Simulation summary

one Mg atom on substrate-free monolayer 1H-MoSe$_2$ with an isolated O_Se point defect in the top Se sublayer / HSE06+rVV10 on r2SCAN+rVV10 geometries (remark: not checked against measurements) / energy barrier for penetration through the sheet from above, measured from the landing site: 3.65 eV / E$_a$ for penetration of the sheet from below, from the landing site: 2.91 eV
isolated bromine atom on freestanding graphene with a one-ring, six-atom nanopore whose 6 rim carbons are replaced by nitrogen / RPBE-D3(0) on r2SCAN+rVV10 geometries (remark: r2SCAN+rVV10 missed the one such barrier measured; partly strain, at r2SCAN+rVV10's lattice constant) / ΔE‡ for passage through the sheet (from the landing site): 0.58 eV / energy at the translocation transition state referenced to the gas-phase atom: 0.09 eV / energy relative to ½ Br$_2$ at the transition state for passing through: 1.21 eV / ΔE$_{TS}$ (permeation, pristine-sheet adatom reference): 0.89 eV
one Ca atom on free-standing monolayer 1H-MoSe2 with two Se vacancies, one in each face and as close as they can be / rev-vdW-DF2 on r2SCAN+rVV10 geometries (remark: not checked against measurements) / E$_b$ for penetration through the sheet, from the landing site: 3.75 eV
one Pt atom on free-standing single-layer 1H-MoS$_2$ with 2 S vacancies at nearest separation across the two faces, at +4% (tensile) biaxial strain / HSE06+rVV10 on r2SCAN+rVV10 geometries (remark: not checked against measurements; may not be converged; leaving the opening costs more) / E$_b$ for penetration through the sheet, from the landing site: 0.02 eV
one Zr atom on free-standing monolayer 1H-WS2 with two neighbouring S vacancies in the upper face / r2SCAN+rVV10 (remark: not checked against measurements; from below, a trap on the path costs more to leave) / energy barrier for penetration through the sheet from above, measured from the landing site: 4.92 eV / E$_a$ for penetration of the sheet from below, from the landing site: 1.68 eV
one Zr atom on free-standing monolayer 1H-MoTe2 with one Mo vacancy / rev-vdW-DF2 on r2SCAN+rVV10 geometries (remark: not checked against measurements; a trap on the path costs more to leave; leaving the opening costs more) / E$_b$ for penetration through the sheet, from the landing site: 0.67 eV
one Re atom on free-standing graphene with a divacancy rebuilt as three pentagons and three heptagons / rev-vdW-DF2 on r2SCAN+rVV10 geometries (remark: not checked against measurements) / E$_b$ for penetration through the sheet, from the landing site: 1.89 eV
one C atom on free-standing monolayer 1H-WS$_2$ with two S vacancies, one in each face and as close as they can be / r2SCAN+rVV10 (remark: r2SCAN+rVV10 missed the one such barrier measured; bonds of the sheet break open; only between two bound sites, not for getting free; leaving the opening costs more) / ΔE‡ for passage through the sheet (from the landing site): 0.51 eV
one Ca atom on free-standing pristine monolayer GaS / HSE06+rVV10 on r2SCAN+rVV10 geometries (remark: not checked against measurements) / E$_b$ for penetration through the sheet, from the landing site: 2.45 eV
one B atom on free-standing monolayer 1H-MoS$_2$ with two S vacancies, one in each face and as close as they can be / RPBE-D3(0) on r2SCAN+rVV10 geometries (remark: r2SCAN+rVV10 missed the one such barrier measured; bonds of the sheet break open; only between two bound sites, not for getting free; leaving the opening costs more; partly strain, at r2SCAN+rVV10's lattice constant) / ΔE‡ for passage through the sheet (from the landing site): 0.70 eV
one Pb atom on substrate-free monolayer 1H-WSe$_2$ with an isolated O_Se point defect in the top Se sublayer / r2SCAN+rVV10 (remark: not checked against measurements; assumes that the spin changes freely) / energy barrier for penetration through the sheet from above, measured from the landing site: 5.93 eV / E$_a$ for penetration of the sheet from below, from the landing site: 5.70 eV
one Re atom on free-standing monolayer 1T-SnS2 with one S vacancy in the upper face / r2SCAN+rVV10 (remark: not checked against measurements; a trap on the path costs more to leave; from below, a trap on the path costs more to leave) / energy barrier for penetration through the sheet from above, measured from the landing site: 0.94 eV / E$_a$ for penetration of the sheet from below, from the landing site: 1.57 eV